Computed values

| Formula | Space group | Case | Functional | Remark | Result |
|---|---|---|---|---|---|
| reaction Ru(dmpd)2* → Ru(CH3C(CH)CHC(CH2)CH3)(dmpd)* + H* on Ru(0001) | - | dmpd: 2,4-dimethylpentadienyl | r²SCAN+rVV10//rev-vdW-DF2 | this method puts whole depositions too far uphill | reaction energy with each species adsorbed separately -3.22 eV |
| aluminum silicate model compound SiF₃-OAl(OH)₂(H₂O) undergoing H₃PO₄-facilitated Si–O hydrolysis in water | - | extra explicit waters: 3, etchant: 1 M, mechanism: associative | B3LYP-D4/C-PCM | this method missed its lab check; the metal has fewer neighbors than in many solids, so may react far more easily than its film; the metal may hold too few waters; forms with a further bridge, which can be much lower, were left out | G(top) − G(bottom) at 25 °C for the two points that set the ωB97M-V barrier 53.6 kJ mol⁻¹ |
| hydroxylated monoclinic ZrO2(-111), with 4.5 bridging OH per nm² | - | surface O atom (bonded to 3 Zr, and to Zr of the adsorbate; 1.0 Å below the adsorbate-free surface's top heavy atom; one of 2 alike) beside the adsorbed product of the step O-H* + O-Zr(NMe2)3* → (O)2Zr(NMe2)2* + HNMe2 (earlier: Zr(NMe2)4 binds at O-H and loses NMe2 as HNMe2), coverage 0.75 per nm² | r²SCAN+rVV10 | the product may have lower forms | shortest O–Zr bond 2.13 Å; largest bonded O–Zr distance 2.34 Å; O(surface)-Zr(adsorbate) bond distance 2.49 Å |
| Bi₃SbTe₆ | R3̄m | tin substitutional on tellurium, ordered alloy, Wyckoff position 6c coordinated by 3 Bi atoms at 3.07 Å on average | DD-RSH-CAM | - | Sn–Te nearest-neighbour bond length for charge +4 2.93 Å; distance of the Sn atom from the lattice site, charge +4 1.26 Å; Sn–Te nearest-neighbour bond length for charge 0 2.97 Å; distance of the Sn atom from the lattice site, charge 0 0.74 Å; Sn–Bi nearest-neighbour bond length for charge -2 3.08 Å; distance of the Sn atom from the lattice site, charge -2 0.48 Å |
| reaction Co(cyclo[CCHCHCHCH])(CO)2* → Co(CO)2* + cyclo[CCHCHCHCH]* on Co/Si-terminated CoSi2(110) | - | - | r²SCAN+rVV10//rev-vdW-DF2 | the same calculation in rev-vdW-DF2 missed its lab check | intrinsic activation energy of the surface step, from the adsorbed reactant 0.89 eV |
| alpha-Al₂O₃ | R3̄c | lithium substitutional on aluminum, charge -1, spin 1/2, about C1 symmetry, nucleus: O with 3 Al at 1.87 to 2.01 Å, with the most spin | PBEsol on HSE06 geometries | - | ¹⁷O Fermi contact term -24.8 MHz; anisotropic ¹⁷O hyperfine coupling constant b (A∥ = a + 2b) -83.2 MHz; ¹⁷O quadrupole coupling constant -7.77 MHz; Voronoi atomic spin population ρ 0.536 electrons |
| β-SiC | - | complex of a boron substitutional on carbon and a boron substitutional on carbon, 3C polytype, charge -1, spin 1/2, about C2v symmetry, nucleus: Si with 4 C at 1.88 to 1.89 Å, 4.79 Å from the atom with the most spin, mean of 2 alike | r²SCAN on HSE06 geometries | - | Voronoi atomic spin population ρ 0.008 electrons |
| Si(SiH₃)₂F-H + OH⁻ + N(CH₃)₄⁺ (aq), Si-H bond cleavage (Si cluster) | - | with 3 extra waters treated explicitly, 1 mol L⁻¹ preassembled etchant, via an associative path other than the lowest path identified | LC-ωPBE-D3(BJ)/SMD//B3LYP-D4 | this method missed its lab check; rough, as a constrained structure stands in for a saddle | Gibbs energy of activation at 25 °C taken as the largest increase from the reactants or any preceding minimum 57.1 kJ mol⁻¹ |
| thermal ALD of tungsten on W(110) with WO₂Cl₂ as the precursor, followed by CH₃CH₂I and then H₂ | - | doses: 10 Pa for 2 s then 100 Pa for 10 s then 100 Pa for 10 s, with 5 s purges | a mean-field microkinetic model on r²SCAN+rVV10//rev-vdW-DF2 (worse than guessing on published processes) | this model missed its lab check; saturation is unsure, as dense layers rebuild the surface; no growth of W, with solid C favoured; that may be false, as this functional puts deposition too far uphill | net W GPC at 100 °C 0.00 atoms/nm² |
| interstitial H near the GeO₂/Ge(111) interface | - | on the a-GeO₂ side, 1.2 Å from interface 1, bonds to O: 1 at charge +1, 1 at charge -1 | HSE06 | one site in one model | net spin moment, q = +1 0.00 μB; length of the shortest bond formed by the H atom, with O, charge state +1 0.990 Å; net atomic charge on the H atom from IAO population analysis, charge state +1 0.40 e |
| pristine Mo(110) | - | gain peak (mostly the C-H stretch of CH3 bonded to C; the lower in wavenumber of 2 such) in the infrared difference spectrum (after less before, reacting groups only, field normal to the surface, 20 cm-1 line width) of the step SiH3(NiPr2) → SiH3* + NiPr2*, lateral cell size 1.1 nm² | r²SCAN+rVV10 | such values missed their lab check in r2SCAN+rVV10; the product may have lower forms | band position (harmonic approximation) 2915 cm-1 |
| hydroxylated monoclinic HfO₂(1̄11) surface (2.3 terminal OH/nm², 2.3 bridging OH/nm²) | - | Cl atom (in Cl5W; bonded to W; Cl-W 2.32 Å; one of 2 alike) of reacted WCl6 (split into Cl5W (on Hf and O) and Cl (on Hf)), surface coverage 0.76 nm⁻² | HSE06 ΔSCF on r²SCAN+rVV10 geometries | its lab check passed, but had no case like this; other products may be lower; less sure, as electrons probably drifted into a level that the hole pulls down | EB(Cl 2p3/2) (adsorbate-free surface E_vac = 0, calibrated to one experimental line) 203.90 eV |